t-zirconium(IV) oxide
functional: DFT (LDA)
remark: doubtful
directionally averaged hole effective mass (harmonic mean): 1.843 m0

Cs4IBr3 [Im-3m]
functional: DFT (PBE)
longitudinal wave speed cL in a polycrystal: 2.521 km s⁻¹
isotropic aggregate VS: 1.392 km s⁻¹
Debye temperature (elastic): 132.9 K

TiMoC [R3m]
functional: SevenNet-l3i5 (machine-learned potential)
atomic volume: 13 A^3/atom

Y2ScInN4 [R-3m]
functional: PET-OMat-S (machine-learned potential)
Hill-averaged shear modulus GH: 96.53 GPa
polycrystalline Young's modulus (Hill): 242.0 GPa
stiffness matrix element C11: 315.4 GPa
stiffness matrix element C12: 98.29 GPa
stiffness matrix element C13: 83.10 GPa
stiffness matrix element C33: 311.7 GPa